Calculated properties

According to RPBE at r2SCAN's lattice, B replacing Si complexed with B replacing C in 3C-SiC (3C polytype, charge +1, C3v symmetry, local vibrational mode: the highest of 2, degenerate, in a phonon gap) (remark: its lab check passed, but had no case like this; may depend on the cell's size and k-points) has a harmonic wavenumber of 682 cm-1.
At the DD-PBE0 level, H interstitial in an amorphous Ga-Sn mixed oxide (Ga:Sn = 1:1 by moles of metal) (remark: a learned potential made the glass; not checked against measurements) shows a standard deviation over sites of the lowest single-hop barrier (charge +1, the proton moves to another O) of 0.27 eV.
According to DFT-r2SCAN, Si on Hf's site next to W on Hf's site in HfZrO4 (Pc) (an ordered alloy, in its lowest form at each charge) (remark: the supercell may bias an open shell's anisotropy; not checked against measurements) has a slope of the formation energy with tensile biaxial strain in the (001) plane (charge 0) of -82 meV/% and a slope of the formation energy with tensile strain under uniaxial stress along [100] (charge 0) of -67 meV/%.
At the DD-PBE0 level, the N2 interstitial in amorphous In-Zn oxide with a cation ratio of In:Zn = 1:3 (remark: a learned potential made the glass; not checked against measurements; a lower hop is often missed; one hop doesn't show how mobile it is; the sites that gave a value needn't be typical) shows a standard deviation over sites beside voids of the lowest single-hop barrier (charge 0, N2 moves to another place) of 0.37 eV.
According to r2SCAN ΔSCF on HSE06 geometries, an O atom (bonded to 3 Al at 1.74 to 1.92 Å; 2.2 Å from the defect's centre; 5.0 Å into the amorphous Al2O3 from the interface at the Si face (0001) of 4H-SiC) at an O vacancy (charge +2; 5.3 Å into the amorphous Al2O3 from the interface at the C face (000-1) of 4H-SiC) in a stack of Al2O3 on 4H-SiC(0001) (remark: atoms' shifts narrowly missed their lab check; one small model of the interface; includes a wider rearrangement of the stack; not converged with the cell's size) has a core-level O 1s binding-energy shift (relative to the mean line inside the amorphous Al2O3 without the defect) of 0.99 eV.
According to a mean-field microkinetic model on optB88-vdW//rev-vdW-DF2 (worse than guessing on published processes), thermal ALD of Cu on Cu(111) from Cu(P(CH3)3)(acac), then H2O (doses: 10 Pa for 2 s then 100 Pa for 10 s, with 5 s purges, acac: acetylacetonate) (remark: this model missed its lab check; the model has no sink for the precursor's carbon, so any that stays limits growth; saturation is unsure, as dense layers rebuild the surface; self-limited growth, with solid C favoured; growth that counts as self-limited may still rise with the dose) has a net Cu growth per cycle (400 °C) of 6.1 atoms/nm².
According to r2SCAN+rVV10, the band of the scissor of CH2 bonded to Al and C (2 modes per cell) at the reacting site after the step O-H* + AlEt3 → O-AlEt2* + C2H6 on hydroxylated monoclinic HfO2(-111) with terminal and bridging OH densities of 2.3 and 2.3 nm⁻² respectively (lateral cell size 1.3 nm²) (remark: such values missed their lab check in r2SCAN+rVV10; the product may have lower forms) has a harmonic wavenumber of the band's lowest mode of 1430 cm-1 and a harmonic wavenumber of the band's highest mode of 1435 cm-1.
According to LAK on r2SCAN geometries, an H atom (neighbours In at 1.90 Å (which has 5 O), In at 1.97 Å (6 O); nearest O at 2.48 and 2.53 Å) at interstitial H (charge -1; as H on metal; nearest metals In at 1.9 Å, In at 2.0 Å, Ga at 3.0 Å, Ga at 3.2 Å and In at 3.4 Å) in amorphous indium gallium zinc oxide with an atomic ratio of In:Ga:Zn = 2:3:1 (remark: such values missed their lab check, which had only other elements; a learned potential made the glass; the structure isn't a minimum in HSE06; usually not the lowest form at this charge) has a quadrupole coupling C_Q of ²H of 0.041 MHz and a field-gradient asymmetry η of 0.65.
According to r2SCAN+rVV10 on r2SCAN geometries, an extra Ag atom in amorphous Si2N2O (Fermi level at mid-gap) (remark: not checked against measurements; a learned potential made the glass; the guest binds to a flaw of the glass in some cells) has a most stable charge state of 1 e.
According to DFT-r2SCAN, a Ga atom (neighbours O at 1.93, 1.94, 1.95 and 2.09 Å; nearest metal Ga at 2.97 Å; 1.82 Å from the defect) with the most spin in its sphere at an O vacancy holding one H (charge 0; as H on metal; the missing O was bonded to 3 Ga; nearest metals Ga at 1.6 Å, Ga at 1.8 Å, Ga at 2.3 Å, Ga at 3.3 Å and Ga at 3.7 Å) in a-Ga2O3 (remark: a learned potential made the glass; this form is never the stable one in HSE06) has a net s spin on the atom (in its PAW sphere) of 0.147 electrons, a net p spin on the atom (in its PAW sphere) of 0.094 electrons and a net d spin on the atom (in its PAW sphere) of 0.008 electrons.
At the DD-PBE0 on HSE06 geometries level, N replacing O complexed with La replacing Zr in tetragonal ZrSiO4 (#141) (charge 0, spin 1, about Cs symmetry, nucleus: O with 1 Si at 1.60 Å and 2 Zr at 2.14 to 2.27 Å, 2.69 Å from the atom with the most spin, mean of 2 alike) (remark: the ground state is unsure; the sign means little, as η is near 1) shows a quadrupole coupling eQVzz/h of ¹⁷O of 2.43 MHz.
According to ωB97M-V/C-PCM//B3LYP-D4, the SiH(NH2)2-H + HO2⁻ reaction in water oxidizing the Si-H bond (cluster model of hydrogen-rich nitride or polysilazane) (microsolvated by 3 additional H2O, c(etchant) = 1 mol/L, oxidation in multiple steps) (remark: this method missed its lab check; probably overstates the barrier, as another protonated group would leave first; probably too high, as this functional overestimates saddles with a long O-O bond) has a Gibbs energy barrier at 25 °C (largest rise from the reactants or any minimum reached first) of 72.2 kJ/mol and a log10 of the Eyring rate per bond in s⁻¹ (25 °C, 1 mol/L of etchant) of 0.1.
According to DFT-HSE06, Co replacing Zn in sphalerite ZnTe (most stable configuration of each charge state) (remark: not checked against measurements) has a transition level above the valence band top at a hydrostatic volume change of -1.5% (0/-1) of 1.609 eV, a transition level above the valence band top at a hydrostatic volume change of +1.5% (0/-1) of 1.653 eV, a transition level above the valence band top at -2% biaxial strain in the (001) plane in the most favourable orientation (0/-1) of 1.540 eV, a transition level above the valence band top at +2% biaxial strain in the (001) plane in the most favourable orientation (0/-1) of 1.551 eV, a transition level above the valence band top at -1% strain under uniaxial stress along [110] in the most favourable orientation (0/-1) of 1.572 eV and a transition level above the valence band top at +1% strain under uniaxial stress along [110] in the most favourable orientation (0/-1) of 1.607 eV.
According to r2SCAN on HSE06 geometries, Ca in an interstitial position in diamond cubic Si (#227) (charge 0, spin 1, about C3v symmetry, nucleus: Si with 4 Si at 2.36 Å, 7.07 Å from the atom with the most spin, mean of 6 alike) (remark: probably depends on the cell's size; rough, as it's sensitive to the k-mesh; the isotropic part lacks core polarization) has an isotropic ²⁹Si hyperfine coupling a of -10.1 MHz and an axial ²⁹Si hyperfine coupling b (A∥ = a + 2b) of -0.10 MHz.
At the DFT-HSE06 level, Ga replacing Sn complexed with F replacing O in tetragonal rutile SnO2 (charge +1, spin 1/2, about Cs symmetry, nucleus: Sn with 6 O at 2.01 to 2.20 Å, 2.2 Å from the atom with the most spin) (remark: the isotropic part lacks core polarization) shows an isotropic ¹¹⁹Sn hyperfine coupling a of 101 MHz and an axial ¹¹⁹Sn hyperfine coupling b (A∥ = a + 2b) of 4.80 MHz.
According to TASK, C replacing O, with added H, close to the interface of the a-SiO2/a-InGaZnO4 heterostructure, model no. 2 (depth in a-InGaZnO4 = 6.6 Å, relative to interface 1) (remark: one site in one model; a metastable level in HSE06; the glass itself may hold the carrier; the passivant doesn't stay bonded at the defect; the same calculation in HSE06 missed its lab check) has a transition level above valence band of amorphous InGaZnO4 (0/-1) of 0.80 eV.
At the optB88-vdW//rev-vdW-DF2 level, the reaction AlH(dmap)* → AlH* + dmap* on Al-terminated Ni2Al3(10-11) (dmap: 1-dimethylamino-2-propoxide) (remark: this method puts whole depositions too far uphill) shows a reaction energy (each species adsorbed separately) of -0.19 eV.
According to r2SCAN+rVV10, a hexagonal wurtzite Al0.86B0.14N(0001) slab between the N-terminated (111) surfaces of two TiN electrodes shorted together (8 cation monolayers, zigzag cation ordering, rock-salt TiN electrodes strained to the film's in-plane lattice, single-domain, planes counted in the direction of P) (remark: not checked against measurements; an electrode reconstructed; an interface reacted) has a mean cation Bader charge in cation plane 1 of 2.36 e, a mean cation Bader charge in cation plane 2 of 2.37 e, a mean cation Bader charge in cation plane 3 of 2.36 e, a mean cation Bader charge in cation plane 4 of 2.36 e, a mean cation Bader charge in cation plane 5 of 2.36 e and a mean cation Bader charge in cation plane 6 of 2.36 e.
At the DFT-r2SCAN level, Si replacing In complexed with C replacing P in zinc blende InP (#216) (trigonal C_3v center, charge q = 0) (remark: further local modes may be missing) shows a bond length Si-C (at the defect, 64-site cell, one k-point) of 1.895 Å and a net spin moment of 0 μB.
According to r2SCAN+rVV10, the etch step CH2F2(g) → CH2F (on 1 O) + F (on 2 In) (CH2F2 breaking its C-F bond) on adsorbate-free bixbyite In2O3(111) (periodic slab with a lateral area of 1.78 nm²) has a calculated gap of the thin slab with its surface states (before the step) of 1.39 eV, a calculated gap of the thin slab with its surface states (at the transition state) of 1.40 eV and a calculated gap of the thin slab with its surface states (with the products adsorbed) of 1.41 eV.
According to LAK on r2SCAN geometries, an O atom (bonded to 1 In and 3 Zn; 3.69 Å from the defect) at interstitial H (charge -1; as a hydroxyl; nearest metals Zn at 2.3 Å, Zn at 2.7 Å, Zn at 2.7 Å, Ga at 2.8 Å and In at 2.8 Å) in amorphous indium gallium zinc oxide with an atomic ratio of In:Ga:Zn = 1:1:4 (remark: such values missed their lab check; a learned potential made the glass; metals trap two of the electrons, and in HSE06 such forms are almost never as stable as charge +1; includes a lasting rearrangement of the glass) has a quadrupole coupling C_Q of ¹⁷O of -1.98 MHz.
According to r2SCAN+rVV10, Mo in an interstitial position in orthorhombic Sb2Se3 has a distance from the Mo atom to its nearest neighbour, Se (charge -4) of 2.60 Å.
At the PBEsol on HSE06 geometries level, Be replacing Al in wurtzite AlN (charge 0, spin 1/2, about C3v symmetry, nucleus: Al with 4 N at 1.89 to 1.90 Å, 2.83 Å from the atom with the most spin) shows a quadrupole coupling eQVzz/h of ²⁷Al of 1.66 MHz and a net spin on the atom (in its Voronoi cell) of -0.001 electrons.
According to HSE06-D3(BJ)//r2SCAN+rVV10, the reaction O-H* + O-La(C5H5)2* → (O)2La(C5H5)* + CpH (later ligand exchange; following O-H* + LaCp3 → O-La(C5H5)2* + CpH; the grafted La is bonded to one O and two OH of the surface) on amorphous SiO2 with 4.1 OH per nm² (1.45 nm² cell) (remark: one patch of a glass that a learned potential made) has a calculated gap of the thin slab with its surface states (before the step) of 4.58 eV, a highest occupied level of the slab (before the step, relative to vacuum) of -6.28 eV, a lowest unoccupied level of the slab (before the step, relative to vacuum) of -1.70 eV, a calculated gap of the thin slab with its surface states (at the transition state) of 4.50 eV, a calculated gap of the thin slab with its surface states (after the step, with any gaseous product gone) of 4.59 eV and a highest occupied level of the slab (after the step, with any gaseous product gone, relative to vacuum) of -6.58 eV.